With r²SCAN+U, we obtain for V₃O₅F (space group P1̄, #2) a V/N of 10.2 Å^3/atom.
With r²SCAN, we obtain for α-rubidium azide a V/N of 18.6 Å^3/atom.
With r²SCAN+U, we obtain for NaCoGaF₆ (space group P3̄1c, #163) a V/N of 12.5 Å^3/atom.
Calculations on C₁₂H₁₃NO₅ (space group P1̄, #2) with r²SCAN+rVV10 yield a V/N of 8.9 Å^3/atom.